DFT results

MgHgZn2Se4 (space group I-4); vdW-DF2 (remark: doubtful: it includes the strain energy of another functional's geometry); formation enthalpy: -0.68 eV atom⁻¹
trigonal NiAuAgIn<sub>2</sub> (space group P3m1, #156); MS1 (remark: doubtful: it includes the strain energy of another functional's geometry); formation enthalpy: -0.09 eV atom⁻¹
Li2IrI3Br3 (space group P1); HSE06+D3(BJ); formation enthalpy: -1.03 eV atom⁻¹
monoclinic ordered Hf<sub>2.5</sub>Zr<sub>3.5</sub>FeNi (space group C2, #5); SOGGA (remark: doubtful: it includes the strain energy of another functional's geometry); formation enthalpy: -0.14 eV atom⁻¹
LaYPt2 (space group Amm2); r²SCAN+D3(BJ)-ATM; formation enthalpy: -1.30 eV atom⁻¹
monoclinic NbW<sub>2</sub>Mo<sub>2</sub>S<sub>10</sub> (space group Cm, #8), two-dimensional structure, 1L; r²SCAN (remark: doubtful: it includes the strain energy of another functional's geometry); formation enthalpy: -1.00 eV atom⁻¹
monoclinic ordered In<sub>0.25</sub>Al<sub>0.75</sub>As<sub>0.75</sub>Sb<sub>0.25</sub> (space group Cm, #8); mBEEF (remark: doubtful: it includes the strain energy of another functional's geometry); formation enthalpy: -0.48 eV atom⁻¹
rhombohedral Te<sub>2</sub>Se (space group R3m, #160), two-dimensional structure, 1L; vdW-DF-C09; formation enthalpy: 0.16 eV atom⁻¹
rhombohedral Ba<sub>2</sub>SrAg (space group R3m, #160); vdW-DF3-opt2 (remark: doubtful: it includes the strain energy of another functional's geometry); formation enthalpy: -0.07 eV atom⁻¹
NdAgSn (space group P63mc); PET-OMat-S (machine-learned potential); formation enthalpy: -0.64 eV atom⁻¹
cubic Ba<sub>2</sub>Ir<sub>3</sub>O<sub>9</sub> (space group I23, #197); HSE (remark: doubtful: a missing or small moment may come from starting with too little spin, or none); formation enthalpy: -1.36 eV atom⁻¹
Pt3Ni2Al (space group Cmmm); PET-OMat-S (machine-learned potential); formation enthalpy: -0.46 eV atom⁻¹